Calculated properties

## SiS [Pnma, #62]
DFT (r2SCAN) results
density: 2.50 g/cm³
energy above competing phases: 481 meV/atom
cohesive energy: 3.90 eV/atom
expt.: SiS (phase not stated): density 1.85 g/cm³

## Li3LuBr6 [C2]
DFT (r2SCAN) results
net moment: 0.0 μB/atom

## Mg3FeO4 [C2/m, #12], element: Mg
harmonic phonons (r2SCAN+U, with PBEsol+U's Born charges) results
root-mean-square displacement of Mg along one axis at 0 K by r2SCAN+U: 0.0474 Å
root-mean-square displacement of Mg along one axis at 298 K by r2SCAN+U: 0.065 Å

## NdRu2B2 [Fddd, #70], spin-orbit: if heavy
anisotropic Eliashberg theory in r2SCAN results
superconducting temperature by anisotropic Eliashberg theory in r2SCAN, with any correction for spin-orbit coupling: 1.4 K

## PtCrSbO6 [P21, #4]
r2SCAN+U results
energy of formation: -1.6 eV/atom

## Y2Pt3Ge5 [Ibam]
DFT (r2SCAN) results
net moment: 0.0 μB/atom

## Li4Mn3Fe(BO3)4 [P1, #1]
r2SCAN+U results
remark: without LO-TO splitting
top optical phonon: 1268 cm-1

## In2BiTe [R-3m, #166], (10-17) slab
r2SCAN+rVV10 results
surface energy: 0.5 J/m2

## Gd3Si2O8Br [Ima2]
DFT (r2SCAN) results
energy of formation: -3.4 eV/atom

## La3ZnO [Imma, #74]
Meep, on r2SCAN results
wire-grid extinction ratio at 365 nm: 16.0 dB
wire-grid transmittance at 365 nm: 60 %

## ZrGeTe4 [Cmc21, #36], wavelength: 2000, thickness: 2000, diameter: 20, bias: 3, gap: HSE06, bands: semilocal
a photodiode's simulation (drift-diffusion, with HSE06's gap and AMSET on r2SCAN's bands) results
remark: for evenly absorbed light, since the calculation absorbs none
photodiode bandwidth: 5.32 GHz
saturation current density: 1163.1 A/cm²

## BeCdSi2P4 [I-4]
r2SCANh results
electronic permittivity: 8.86
lowest optical vibration at Γ: 110 cm⁻¹
highest vibration at Γ, with the longitudinal shift: 552 cm⁻¹

## ZrGeTe [P4/nmm, #129]
r2SCAN+rVV10 results
net moment: 0.0 μB/atom

## LaPtBr [P213, #198]
DFT (r2SCAN) results
bulk modulus: 42 GPa

## Sr3CdO4 [Pm-3m, #221]
hybrid DFT (HSE06) results
computed least direct gap: 2.13 eV

## TiCrIr2B2 [P-62m, #189]
DFT (r2SCAN) results
remark: the magnetic order is undecided
net moment: 0.1 μB/atom
expt.: TiCrIr2B2 (phase not stated): saturation moment per atom 0.0083 μB (2 K, at 5 T)

## ZrTiO4 [P2/c]
r2SCAN+U results
density: 5.28 g/cm³
expt.: ZrTiO4 (orthorhombic, Pbcn): density 5.15 g/cm³ (theoretical density from unit cell)

## K2SrMgSb2 [Pmc21]
r2SCAN+rVV10 results
lattice thermal conductivity in its best direction at 300 K by the Boltzmann equation in r2SCAN: 1.64 W/(m K)

## Hg3BeS4 [I-42m, #121]
the RPA on the rivals' mixture (on r2SCAN's orbitals) results
energy above the rivals' mixture by the RPA: 50 meV per atom

## α-Na2PtO3
DFT (r2SCAN) results
bulk modulus: 110 GPa

## K2GeSe3 [P-1, #2]
ensemble Monte Carlo (on r2SCAN's valleys corrected by HSE06) results
remark: with couplings borrowed from higher states
fall of the electrons' velocity between the field of its maximum and twice that field: 10 %
maximum drift velocity of electrons: 0.38 10⁷ cm/s
field at which electrons reach 90% of their maximum velocity: 410 kV/cm
electron mobility along the field by Monte Carlo: 13 cm²/(V s)
mean energy of electrons at 20 kV/cm: 0.045 eV
mean velocity of electrons over their first 50 nm at 20 kV/cm: 0.02 10⁷ cm/s

## Ti2Sn3O10 [Cmm2]
TASK results
computed excess of the least direct gap over the band gap in TASK: 0.00 eV

## Ra2Y2O5 [Pbam, #55]
a fit to the RPA's screening (on r2SCAN's bands) results
inverse range of the screening: 1.36 Å⁻¹

## Pd2SbTe [P-6m2, #187]
DFT (r2SCAN) results
energy of formation: -0.4 eV/atom